First-principles data

Q: What does rev-vdW-DF2 give for GeBr3Cl (space group P63mc)?
A: The magnetic moment is 0.00 μB per atom.